amorphous In-Zn oxide (In:Zn = 2:1), In atom (bonded to 5 O at 2.05 to 2.31 Å), defect-free, quenched sample 8 by DFT (r2SCAN) (remark: such values missed their lab check, which had only other elements; a learned potential made the glass) → ¹¹⁵In C_Q 241 MHz, EFG asymmetry parameter η 0.54
non-crystalline In-Ga oxide of metal composition In:Ga = 2:1, In atom (bonded to 6 O; 3.32 Å from the defect) at interstitial H (charge -1; as a hydroxyl; nearest metals In at 2.5 Å, Ga at 2.6 Å, In at 2.6 Å, In at 2.7 Å and In at 3.3 Å) by DFT (r2SCAN) (remark: such values missed their lab check, which had only other elements; a learned potential made the glass; metals trap two of the electrons, and in HSE06 such forms are almost never as stable as charge +1) → ¹¹⁵In C_Q 114 MHz, EFG asymmetry parameter η 0.33